Computed values

## Sc₃IrRhPb (I4/mmm), ordered I4/mmm structure with 100% unlike-atom pairs
GGA-PBEsol results
theoretical band gap: 0.00 eV

## CuNCO (Pm)
HSE results
theoretical band gap: 2.23 eV

## Pt₅Pd₇ (Cm)
vdW-DF3-opt2 results
theoretical band gap: 0.00 eV

## CS2 (Pnma)
DD-RSH-CAM results
theoretical band gap: 5.90 eV

## KBaP (F4̄3m), (110) biaxial strain, ε = +2.4%
HSE results
theoretical band gap: 1.67 eV

## PbPd6Bi (P4/mmm), on the lattice of TiPd6Bi
BEEF-vdW results
theoretical band gap: 0.00 eV

## CO2 (P6222)
mBJ results
theoretical band gap: 8.10 eV

## CsMg2Cd2As3 (P-4m2)
r²SCAN results
theoretical band gap: 1.24 eV